Simulation summary

- BBaRh [P4/nmm], substitutional Pd on the Rh site, 1 in 8: PBEsol mean density of states in a window of roughly ±0.4 eV centred on E_F 0.634 states/eV per atom
- Ga2Zr [Cmmm], substitutional Hf on the Zr site, 25% Hf: LDA (VWN) (remark: doubtful: the k-mesh, or the interpolation on it, may be too coarse) mean density of states in a window of roughly ±0.4 eV centred on E_F 0.354 states/eV per atom
- Ti3NbGe5Si3 [P2]: TM mean density of states in a window of roughly ±0.4 eV centred on E_F 0.315 states/eV per atom
- Ag8As [I4/mmm], substitutional Pd on the Ag site (next to 10 Ag and 2 As), 1 in 24: r²SCAN mean density of states in a window of roughly ±0.4 eV centred on E_F 0.294 states/eV per atom
- C3Nb2VW [R3m]: r2SCAN+SOC mean density of states in a window of roughly ±0.4 eV centred on E_F 0.389 states/eV per atom
- Ti2SiMoC4 [P3m1]: PBEsol mean density of states in a window of roughly ±0.4 eV centred on E_F 0.305 states/eV per atom
- AgPdPt2Sc4 [R-3m]: r2SCAN+SOC mean density of states in a window of roughly ±0.4 eV centred on E_F 0.618 states/eV per atom
- CFe2Ga2Y [P4/mmm], substitutional La on the Y site, 1 in 4: r²SCAN mean density of states in a window of roughly ±0.4 eV centred on E_F 0.547 states/eV per atom